Simulation summary

With PBEsol+SOC, we obtain for neutral sodium on the antimony site (NaSb) in rhombohedral NaBa3SbO6 [No. 167] (supercell of 44 atoms) a net magnetic moment of the simulation cell (spin only) of 3.989 μB, a largest atomic spin magnetic moment of 0.457 μB and a maximum absolute site-resolved orbital moment m_orb of 0.004 μB.
With DFT-PBEsol, we obtain for a neutral fluorine self-interstitial (F(i)) in trigonal KLiRhF6 [No. 149] (supercell of 27 atoms) a net magnetic moment of the simulation cell (spin only) of 4 μB and a largest atomic spin magnetic moment of 0.739 μB.
With DFT-PBEsol, we obtain for Ge substituting for Ta in KTaO3 [C2/m] (1 in 6) a net magnetic moment of the simulation cell (spin only) of 1 μB and a largest atomic spin magnetic moment of 0.542 μB.
With LDA+U, we obtain for a sulfur-for-oxygen substitution (S(O)) (next to 2 Sc, 1 V and 1 Zn) in orthorhombic ScZnVO4 [No. 74] (1 in every 16 substituted) a net magnetic moment of the simulation cell (spin only) of 8 μB and a largest atomic spin magnetic moment of 1.864 μB.
With r²SCAN+D3(BJ), we obtain for a niobium-for-hafnium substitution (NbHf) in trigonal HfZr2SnSe8 [No. 164] (1 in every 4 substituted) (remark: doubtful) a net magnetic moment of the simulation cell (spin only) of 1 μB.
Calculations on a zinc-for-gallium substitution (ZnGa) (site 2 of 2) in monoclinic CaGa4O7 [No. 15] (1 in every 8 substituted) with r²SCAN+rVV10 yield a net magnetic moment of the simulation cell (spin only) of 1 μB and a largest atomic spin magnetic moment of 0.266 μB.
Calculations on a cobalt-for-tantalum substitution (CoTa) in LiNbO3-type lithium tantalate (1 in every 8 substituted) with DFT (r2SCAN) yield a net magnetic moment of the simulation cell (spin only) of 4 μB and a largest atomic spin magnetic moment of 2.543 μB.
Calculations on a neutral Sb vacancy (site 5 of 5) in In2Ga4PSb5 [P3m1] (48-atom cell) with hybrid DFT (HSE06) (remark: doubtful) yield a net magnetic moment of the simulation cell (spin only) of 0.000 μB and a largest atomic spin magnetic moment of 0.000 μB.
Calculations on a neutral sulfur vacancy defect (VS) in trigonal SnGe2STe2 [No. 156] (supercell of 24 atoms) with hybrid DFT (HSE06) (remark: doubtful) yield a net magnetic moment of the simulation cell (spin only) of 0.249 μB and a largest atomic spin magnetic moment of 0.010 μB.
Calculations on a manganese-for-titanium substitution (MnTi) (3-fold site) in rhombohedral Ti8CN4 [No. 166] (1 in every 16 substituted) with hybrid DFT (HSE06) yield a net magnetic moment of the simulation cell (spin only) of 3.196 μB and a largest atomic spin magnetic moment of 3.861 μB.
With DFT-PBEsol, we obtain for a neutral H interstitial in K2GeCl6 [I4/m] (36-atom cell) (remark: doubtful: the moment doesn't fit the electron count, so bands are partly filled on this k-mesh) a net magnetic moment of the simulation cell (spin only) of 0.750 μB and a largest atomic spin magnetic moment of 0.156 μB.
With DFT-PBEsol, we obtain for a nitrogen-for-oxygen substitution (N(O)) (site 3 of 6) in triclinic Sc2ZnVO6 [No. 1] (1 in every 18 substituted) a net magnetic moment of the simulation cell (spin only) of 2 μB and a largest atomic spin magnetic moment of 0.767 μB.
With DFT-PBEsol, we obtain for a lithium-for-germanium substitution (LiGe) in alpha-quartz germania (1 in every 9 substituted) a net magnetic moment of the simulation cell (spin only) of 3 μB and a largest atomic spin magnetic moment of 0.698 μB.
Calculations on a lanthanum-for-barium substitution (La(Ba)) (10-fold site) in tetragonal Ba3VO5 [No. 140] (1 in every 12 substituted) with r²SCAN+D3(BJ) yield a net magnetic moment of the simulation cell (spin only) of 5 μB and a largest atomic spin magnetic moment of 0.956 μB.
With r²SCAN+D3(BJ), we obtain for an arsenic-for-platinum substitution (As(Pt)) (site 2 of 2) in TiAl3-type VPt3 (1 in every 24 substituted) (remark: doubtful) a net magnetic moment of the simulation cell (spin only) of 10.68 μB.
With PBEsol+SOC, we obtain for Rh substituting for Si (4-fold site) in gamma-Si3N4 [Fd-3m] (16.7% Rh) (remark: doubtful: the moment doesn't fit the electron count, so bands are partly filled on this k-mesh) a net magnetic moment of the simulation cell (spin only) of 0.502 μB, a largest atomic spin magnetic moment of 0.310 μB and a maximum absolute site-resolved orbital moment m_orb of 0.068 μB.